Simulation summary

Formula; Space group; Case; Method; Remark; Substitution energy [eV]
Sc3SiTe2; C2/m; P substituting for Te (site 2 of 3), 1 in 12; LDA; doubtful: it includes the strain energy of another functional's geometry; -0.1